{"formula": "Zr6ON2(001) slab", "sg": "Pnnm", "xc": "r2SCAN", "surface formation energy [J/m²]": 1.94}
{"formula": "delafossite AgAlO2", "sg": "R-3m", "xc": "Boltzmann equation in r2SCAN", "fraction of the phonon thermal conductivity carried by interband tunneling at 300 K (r2SCAN BTE) [%]": 0.41, "lattice thermal conductivity anisotropy ratio κ_max/κ_min at 300 K (BTE, r2SCAN)": 1.23, "smallest eigenvalue of the κL tensor at 300 K (r2SCAN-BTE) [W/(m K)]": 37.76, "average frequency-normalised phonon linewidth at 300 K (Boltzmann transport, r2SCAN) [%]": 0.86, "r2SCAN direction-averaged lattice thermal conductivity κL at 300 K [W/(m K)]": 43.4}
{"formula": "GeSe2", "sg": "P-3m1", "observed": "GeSe2 (phase not stated): formation enthalpy = -90 kJ/mol (298 K)", "xc": "r2SCAN+rVV10", "E_form [eV per atom]": -0.17}
{"formula": "MgCu2GeTe3S", "sg": "Cm", "case": "gap: G0W0, wavelength: 589, thickness: 30", "xc": "r2SCAN", "theoretical Kane energy EP of the lowest direct interband transition [eV]": 0.85}
{"formula": "K8As2Te", "sg": "R-3m", "xc": "r2SCAN+rVV10", "cell volume per atom [Å^3/atom]": 38.7}
{"formula": "1T-TiSe2", "sg": "P-3m1", "xc": "PBEsol", "E_form [eV per atom]": -1.14}
{"formula": "Zr2HfN", "sg": "C2221", "xc": "r2SCAN", "K0 [GPa]": 149}
{"formula": "InCoLa4", "sg": "C2/m", "xc": "r2SCAN+rVV10", "E_form [eV per atom]": -0.26}
{"formula": "TaTiSe", "sg": "P4/nmm", "xc": "vdW-DF-cx", "total magnetic moment per atom [μ_B/atom]": 0.00}
{"formula": "SnHf2N MAX phase", "xc": "LDA", "density ρ [g/cc]": 12.79, "formation energy with respect to competing phases [meV/atom]": 23, "D(EF) [per eV per atom]": 0.36}
{"formula": "Ca5SrO6", "sg": "C2/m", "xc": "HSE06", "theoretical Eg^dir [eV]": 5.47, "theoretical electronic band gap Eg with SOC included [eV]": 5.17}
{"formula": "GaIn7O12", "sg": "C2/c", "xc": "r2SCAN", "κL along a at 300 K (BTE, r2SCAN) [W/(m K)]": 8.72, "b-axis lattice thermal conductivity at 300 K from the Boltzmann transport equation with r2SCAN [W/(m K)]": 9.03, "lattice thermal conductivity along the c axis at 300 K (BTE, r2SCAN) [W/(m K)]": 9.06, "phonon mean free path at which the normalized cumulative κL reaches 0.5 (BTE with r2SCAN, T = 300 K) [nm]": 94.8, "mean κ_lat at 300 K with no phonon–isotope scattering (r2SCAN phonon BTE) [W/(m K)]": 9.13, "r2SCAN BTE 4ph share of heat-carrying phonon scattering at T = 300 K [%]": 3.0}
{"formula": "WSeCl3(001) slab", "sg": "C2/m", "xc": "r2SCAN", "surface formation energy [J/m²]": 0.03}
{"formula": "pyrite-type GeN2", "sg": "Pa-3", "xc": "r2SCAN+rVV10", "largest longitudinal-mode acousto-optic figure of merit [10⁻¹⁵ s³/kg]": 5.11, "largest Brillouin scattering figure of merit n⁷p²/ρv [10⁻⁹ m² s/kg]": 356, "pressure dependence of the mean index of refraction d⟨n⟩/dP [10⁻³ per GPa]": -6.05, "highest photoelastic stress coefficient [per TPa]": 3.23}
{"formula": "CBr3F", "sg": "Pnma", "xc": "HSE06+D3", "theoretical VBM–CBM gap [eV]": 4.79}
{"formula": "TiZr3O8", "sg": "P-43m", "xc": "Boltzmann equation in r2SCAN", "fraction of the phonon thermal conductivity carried by interband tunneling at 300 K (r2SCAN BTE) [%]": 15.17, "lattice thermal conductivity anisotropy ratio κ_max/κ_min at 300 K (BTE, r2SCAN)": 1.00, "smallest eigenvalue of the κL tensor at 300 K (r2SCAN-BTE) [W/(m K)]": 4.95, "average frequency-normalised phonon linewidth at 300 K (Boltzmann transport, r2SCAN) [%]": 3.32, "κl,avg (300 K, phonon BTE, r2SCAN) [W/(m K)]": 4.95, "r2SCAN orientationally averaged lattice thermal conductivity κ_lat for 20 nm grains at 300 K [W/(m K)]": 3.27}